Simulation summary

formula	space group	theory	nearest neighbours (B–O) [Å]	nearest neighbours (Ga–O) [Å]	nearest neighbours (Ba–O) [Å]
Ba7GaB6O18	R-3	DFT-r2SCAN	1.37	2.01	2.63